## cubic Ir2TiGe (space group Fm-3m)
rSCAN results
remark: doubtful: it includes the strain energy of another functional's geometry
ΔEf: -0.41 eV per atom

## trigonal VTiS2Se2 (space group P-3m1)
LDA results
magnetic moment: 0.00 Bohr magnetons per atom